First-principles data

compound; space group; case; method; remark; result
luzonite-type Ga3InAs4 (110) surface; -; top layer InGaAs2, then Ga2As2, from the bulk band edges; r2SCAN+rVV10; -; VBM depth below vacuum 5.04 eV
rhombohedral CuHPO4 (11-20) surface; #148; top layer O, then PO, O and H; DFT-r2SCAN; -; surface energy γ 0.70 J/m2
monoclinic TaAlO4; #12; interstitial O; r2SCAN with HSE06 band edges; further charges may be stable; "no-phonon line energy for hole trapping by the defect in charge state -2 2.94 eV; reorganization energy for hole capture by the q = -2 defect 1.32 eV; avg. phonon energy (h⁺ capture at q = -2) 46 meV; lower limit of the Huang-Rhys parameter for hole capture at q = -2 28.6; classical hole capture barrier (q = -2) 0.50 eV; luminescence band maximum for radiative capture of a hole by the defect with charge -2 1.62 eV"
rhombohedral PtBaF6 (10-10) surface; #166; top layer F, then 2 F and BaPt, from the bulk band edges; DFT-HSE06; -; VBM depth below vacuum 9.33 eV
rhombohedral TiSc2CaO6; #146; O vacancy, 9b site (0.08, 0.71, 0.28), under growth conditions most favorable to the defect; r2SCAN with HSE06 band edges; further charges may be stable; energy of defect formation with the Fermi level at the gap centre -1.10 eV
Al; Fm-3m; (110) surface, ending in Al over Al; DFT-r2SCAN; -; Al surface-atom displacement along the outward normal, referenced to the slab center -0.10 angstrom
Sc5SiTe5; C2/m; -; r2SCAN+rVV10; -; cell volume per atom 26.1 Å³ per atom
B0.367Ga0.633N; #186; random alloy; DFT-r2SCAN; The cell didn't keep the structure that is given, since its atoms lie 0.28 Å (rms) from their sites, so its values are those of a distorted form; ΔH_f -0.66 eV/atom
YOF; -; H migration by the interstitial mechanism, rhombohedral, charge -1; DFT-r2SCAN; this method missed its lab check; activation energy for 3D migration 1.30 eV
monoclinic ScTbRb2Te4; #10; Tb vacancy, in the growth limit that most favours this defect; r2SCAN+rVV10 with HSE06 band edges; further charges may be stable; energy of defect formation with the Fermi level at the gap centre 1.82 eV
orthorhombic Zn2Nd (101) surface; #74; top layer 2 Zn, then Nd; DFT-r2SCAN; -; E_vac − E_F 4.35 eV
trigonal Zn4MgS5; #156; Al at the Zn position, on the 1b lattice site, (x, y, z) = (1/3, 2/3, 0.7); r2SCAN with HSE06 band edges; -; "(+/0) CTL above the VBM 3.40 eV; (+/0) CTL below the CBM 0.05 eV"
α-Ga2O3; R-3c; interstitial O, in the growth that favours it most; r2SCAN with HSE06 band edges; -; "formation energy at the VBM for charge state +2 2.16 eV; formation energy at the VBM for charge state +1 2.91 eV; formation energy at the VBM for charge state 0 4.28 eV; formation energy at the VBM for charge state -2 11.22 eV"
monoclinic Ba2GeO4; #14; Ho at the Ba position, Wyckoff position 4e at (0.04, -0.0, 0.3); r2SCAN with HSE06 band edges; 4f levels left out; "(+/-) CTL above the VBM 4.16 eV; (+/-) CTL below the CBM 1.66 eV"
paracelsian-type Ga2SrSi2O8; -; Er at the Sr position; r2SCAN with HSE06 band edges; -; 300 K emission peak width (FWHM) for capture of a VBM hole by the 0 charge state 0.91 eV
monoclinic Co2Zr2Sc3 (001) surface; #12; top layer Sc, then Co; DFT-r2SCAN; -; surface energy γ 1.50 J/m2